baddeleyite-type HfO2, defect pair of C at the O position and Y at the Hf position, charge +2, at a 3-fold site of O, C1 symmetry; HSE06 at r2SCAN's lattice; defect bond length d_C-O (shortest): 1.363 angstrom
perovskite BaZrO3 with 1 Ga for Zr and 1 Ta for Zr in 8 formula units, lowest arrangement found, stress-free, space group P4/m, pseudocubic axes a ≤ b ≤ c; r2SCAN+rVV10 (remark: not checked against measurements; its symmetry isn't settled); unit cell parameter a: 4.153 angstrom; lattice constant b: 4.156 angstrom; cell parameter along the c axis: 4.156 angstrom; V_f.u.: 71.72 Å3; average M–X–M angle between connected octahedra: 179.9 degrees
elementary step RhO(CH2CHCH2)* + * → RhO* + CH2CHCH2* on Rh(100); r2SCAN+rVV10//rev-vdW-DF2 (remark: this method puts whole depositions too far uphill); reaction energy E_rxn, non-interacting separate adsorbates: 0.01 eV
amorphous In-Ga-Zn oxide (In:Ga:Zn = 1:3:2), O atom (bonded to 2 Ga and 1 Zn; 2.81 Å from the defect) at interstitial H (charge -1; as H on metal; nearest metals Ga at 1.6 Å, Zn at 2.3 Å, Zn at 2.4 Å, Ga at 2.7 Å and Zn at 3.1 Å); r²SCAN (remark: not checked against measurements; a learned potential made the glass; usually not the lowest form at this charge; without the cell's charged background, about 0.2 eV higher per unit of positive charge; with the core hole its sign may differ); initial-state O 1s core-level binding energy shift relative to the O average in the defect-free film: -0.11 eV; initial-state contribution to the O 1s binding energy shift, referenced to the same atom with no defect present: -0.24 eV